r²SCAN predicts that a Ga atom (bonded to 5 O; 3.30 Å from the defect) at an O vacancy holding two H (charge 0; as two H on metals; the missing O was bonded to 3 Ga; nearest metals Ga at 1.8 Å, Ga at 1.9 Å, Ga at 2.0 Å, Ga at 2.8 Å and Ga at 3.2 Å) in Ga2O3 in the amorphous state (remark: not checked against measurements; a learned potential made the glass; with the core hole its sign may differ) has an initial-state Ga 1s core-level binding energy shift relative to the Ga average in the defect-free film of -0.08 eV and a Ga 1s binding energy shift without final-state effects, relative to the same atom in the absence of the defect of 0.07 eV.